Simulation summary

Crystal & Space group & System & Method & Remark & Result \\
\hline
gaseous InF(NMe2)2 & - & - & rev-vdW-DF2//r²SCAN+rVV10 & only r2SCAN+rVV10 has a lab check's verdict & dimerization energy per dimer, negative if bound -2.04 eV \\
monoclinic HfO2(001) between TaN(001) electrodes & - & N atom (bonded to 5 Ta at 2.12 to 2.32 Å; in the electrode's outer plane) in a stack & LAK ΔSCF on r²SCAN geometries & atoms' shifts narrowly missed their lab check; one small model of the interface; the stack has a lower, rebuilt form & N 1s core-level binding energy referenced to E$_F$ and calibrated against one experimental peak 397.69 eV; ΔE$_B$(N 1s) relative to the mean line inside the electrode 0.06 eV \\
a-SiO$_2$ with a surface OH coverage of 4.1 per nm² & - & reaction O-H* + Ru(EtCp)2 → O-Ru(EtCp)* + EtCpH (Ru(EtCp)2 = bis(ethylcyclopentadienyl)ruthenium) at a full inhibitor layer of butyltrihydroxysilane (bound by Si(nBu)(OH)3 + H* → SiC4H11O2* + H2O; 2.8 per nm²), less one molecule per cell,, 1.45 nm² surface unit cell & r²SCAN+rVV10 & an unconfirmed saddle; one patch of a glass that a learned potential made; the slab has a lower form & q$_B$(reacting O, TS) from Bader charge analysis -1.46 e; q$_B$(reacting H, TS) from Bader charge analysis 0.45 e; q$_B$(reacting Ru, TS) from Bader charge analysis 0.78 e; q$_B$(reacting C, TS) from Bader charge analysis -0.20 e \\
α-alumina & - & diffusion of interstitial gallium, path: the lowest for long-range travel, charge +1 & PBEsol & a rival form or path lies close; not checked against measurements & lowest eigenvalue of the saddle-point elastic dipole tensor relative to the orientation-averaged ground state (positive for lattice expansion) -5.0 eV; ΔP$_2$ (ΔP$_1$ ≤ ΔP$_2$ ≤ ΔP$_3$), principal values of the saddle-point elastic dipole minus the orientation-averaged ground-state dipole, positive = expansive 2.3 eV; max. principal value of the migration dipole tensor, transition state minus orientational average of the ground state (> 0 for expansion) 7.2 eV \\
Ta & Im-3m & W on Ta's site & r²SCAN + defect scattering theory & - & residual resistivity increase per at.% of defects, dilute limit 0.582 μΩ cm per at.% \\
gas-phase protolysis Cu(iPr-amd) + HI → CuI + HiPr-amd & - & HiPr-amd: N,N'-diisopropylacetamidine, iPr-amd: N,N'-diisopropylacetamidinate & ωB97X-D3(BJ) & - & entropy of reaction at 298 K and 1 bar 14.3 J/(mol K); ΔZPVE from reactants to products 18.1 kJ/mol \\
gaseous Co(SiCl3)(CO)3 & - & name: tricarbonyl(trichlorosilyl)cobalt & PBE0-D3(BJ)//ωB97X-D3(BJ) & not checked against measurements; the double hybrid and the other functionals disagree & vertical ionization potential 8.27 eV; adiabatic ionization energy 7.51 eV; adiabatic EA 2.95 eV; vertical detachment energy (VDE) of the anion 3.69 eV \\
HfO$_2$ on (001)-oriented Si & - & O atom (bonded to 3 Hf at 1.99 to 2.23 Å; 6.1 Å into the amorphous HfO2 from the interface) in a stack & PBEsol ΔSCF on HSE06 geometries & atoms' shifts narrowly missed their lab check; one small model of the interface & oxygen 1s binding energy minus its average over the interior of the amorphous HfO$_2$ layer 0.21 eV; O 1s BE shift due to initial-state effects, relative to the average BE inside the a-HfO$_2$ layer 0.19 eV; electronic relaxation contribution to the O 1s BE shift from the average over interior oxygen atoms of the amorphous HfO$_2$ 0.02 eV \\
corundum-type gallium oxide & - & gallium monovacancy (V_Ga), charge state -3, free-carrier scattering neglected, defect concentration 1 × 10²⁰ cm⁻³, directionally averaged & HSE06 (partly with r²SCAN force constants) + T-matrix and Boltzmann transport & the same calculation in r2SCAN missed its lab check on dopants that give free carriers; the defect's scattering is probably a little low; the change in the bonds probably reaches beyond the atoms calculated; a lower structure may have been missed; this charge state may not be the stable one & κ$_{lat}$(200 K) 17.6 W/m·K; κ$_{lat}$(400 K) 9.00 W/m·K; κ$_{lat}$(600 K) 6.24 W/m·K \\
an adlayer of (CH3)3CN on Si-terminated tetragonal WSi2(112) & - & 1.66 nm² cell & optB88-vdW//rev-vdW-DF2 & not checked against measurements; the surface itself rearranges & E$_f$/adsorbate (mean) at 3.6 per nm², gas references CH$_4$, NH$_3$ and H$_2$ 2.05 eV \\
aqueous conversion of [CoF3(H2O)3] (octahedral, singlet) to [CoF3(H2O)3] (octahedral, quintet) & - & - & PBE0-D3(BJ)/SMD//B3LYP-D4 with no outer waters & not checked against measurements & change in standard Gibbs free energy at 25 °C -53.0 kJ/mol \\
gas-phase reaction RuF3 + SiH4 → RuHF2 + SiH3F & - & - & r²SCAN-D4//PBE0-D3(BJ) & not checked against measurements & ΔrH(298 K) -147.4 kJ/mol \\
the gas-phase reaction [GaH2I]2 → 2 GaH2I & - & - & a collision-limit estimate on ωB97M-V//PBE0-D3(BJ) & not checked against measurements & upper limit of log10 k∞ (k∞ in s⁻¹) at 200 °C 7.8; upper limit of log10 k∞ (k∞ in s⁻¹) at 300 °C 9.6; upper limit of log10 k∞ (k∞ in s⁻¹) at 400 °C 10.8 \\
zinc oxide & - & bismuth incorporated on the zinc sublattice ($\mathrm{Bi_{Zn}}$) & r2SCAN & this charge state isn't settled & net atomic charge of Bi from Bader analysis, defect charge state +2 2.06 e \\
formation of Ru(C$_2$H$_5$)(C$_6$H$_6$)I from Ru(C$_6$H$_6$) and CH$_3$CH$_2$I by gas-phase oxidative addition & - & - & ωB97X-D3(BJ) (ωB97X-V for some structures) & - & entropy of reaction at 298 K and 1 bar -184.6 J/(mol K); ΔZPVE from reactants to products 7.5 kJ/mol \\
a-InGaZnO (In:Ga:Zn = 2:1:2) & - & O atom (bonded to 1 Ga and 2 Zn; to 1 Ga and 3 Zn without the defect; 2.83 Å from the defect) at an O vacancy holding two H (charge 0; as two H on metals; the missing O was bonded to 1 In, 1 Ga and 2 Zn; nearest metals Zn at 2.0 Å, Zn at 2.0 Å, Ga at 2.5 Å, In at 2.8 Å and Zn at 3.1 Å) & HSE06 on r²SCAN geometries & such values missed their lab check; a learned potential made the glass; includes a lasting rearrangement of the glass; the sign means little, as η is near 1 & ¹⁷O C_Q -5.03 MHz \\